DFT results

RPBE predicts that fcc Cu Σ5 (310)[001] symmetric tilt grain boundary with Mg segregant (number of solute atoms per unit GB area = 1.24 nm⁻²) (remark: the same calculation in r2SCAN missed its lab check) has a minimum segregation energy over all sites, relative to the most stable bulk Cu site (negative if bound) of -0.79 eV.